cubic NiPdCuSn [F-43m] by r2SCAN -> reflection dip wavelength λ_dip 420 nm, reflectance at the dip 33 %
tetragonal tetraberyllium boride [P4/nmm] by r2SCAN -> reflection dip wavelength λ_dip 510 nm, reflectance at the dip 35 %
Pd2AuBi [Fm-3m] by r2SCAN -> reflection dip wavelength λ_dip 740 nm, reflectance at the dip 48 %
tetragonal SrNiIn₃ [I4mm] by r2SCAN -> reflection dip wavelength λ_dip 530 nm, reflectance at the dip 48 %
tetragonal YSc₂InC [P4/mmm] by r2SCAN -> reflection dip wavelength λ_dip 400 nm, reflectance at the dip 43 %
tetragonal LaRuRhAs₂ [I-4m2] by r2SCAN -> reflection dip wavelength λ_dip 560 nm, reflectance at the dip 47 %
tetragonal KCo₂As₂ [I4/mmm] by r2SCAN -> reflection dip wavelength λ_dip 520 nm, reflectance at the dip 32 %
orthorhombic TmRuB₂ [Pnma] by r2SCAN -> reflection dip wavelength λ_dip 450 nm, reflectance at the dip 41 %
cubic Mn₂CrAl [Fm-3m] by r2SCAN -> reflection dip wavelength λ_dip 560 nm, reflectance at the dip 35 %
W2RhPt5 [Amm2] by r2SCAN -> reflection dip wavelength λ_dip 520 nm, reflectance at the dip 58 %
tetragonal Nd₂Rh₂In [P4/mbm] by r2SCAN -> reflection dip wavelength λ_dip 440 nm, reflectance at the dip 52 %
TaCrPt6 [P4/mmm] by r2SCAN -> reflection dip wavelength λ_dip 550 nm, reflectance at the dip 56 %
tetragonal LiTh₂Ir₄Si₃ [P-4m2] by r2SCAN -> reflection dip wavelength λ_dip 560 nm, reflectance at the dip 46 %
cubic HfSn [P2₁3] by r2SCAN -> reflection dip wavelength λ_dip 460 nm, reflectance at the dip 42 %
BiSc4Te3 [I4/mmm] by r2SCAN+rVV10 -> reflection dip wavelength λ_dip 600 nm, reflectance at the dip 27 %
WPd3 [Pmmn] by r2SCAN -> reflection dip wavelength λ_dip 620 nm, reflectance at the dip 59 %
tetragonal Pd₂AsO₆ [P4₂/mnm] by r2SCAN -> reflection dip wavelength λ_dip 610 nm, reflectance at the dip 22 %
orthorhombic SrCaAgGa [Amm2] by r2SCAN -> reflection dip wavelength λ_dip 410 nm, reflectance at the dip 46 %
La2PdCuGe2 [P-6m2] by r2SCAN -> reflection dip wavelength λ_dip 530 nm, reflectance at the dip 31 %
tetragonal Ca₂Zn₄In₃Ga [P-4m2] by r2SCAN -> reflection dip wavelength λ_dip 460 nm, reflectance at the dip 55 %
cubic Hf₄N [Pm-3m] by r2SCAN -> reflection dip wavelength λ_dip 430 nm, reflectance at the dip 45 %
hexagonal YIrIn [P-62m] by r2SCAN -> reflection dip wavelength λ_dip 540 nm, reflectance at the dip 45 %
tetragonal BaMg₂InSn [P4/nmm] by r2SCAN -> reflection dip wavelength λ_dip 690 nm, reflectance at the dip 40 %
cubic Laves phase EuPd₂ by r2SCAN -> reflection dip wavelength λ_dip 600 nm, reflectance at the dip 53 %